Simulation summary

[HSE06] an O vacancy with added 2 F near the interface of monoclinic HfO2(001) on amorphous SiO2, 2.5 Å into the monoclinic HfO2 from interface 1 (remark: one site in one model; this method missed its lab check): E(+1/0) − Ev, m-HfO2 = 1.05 eV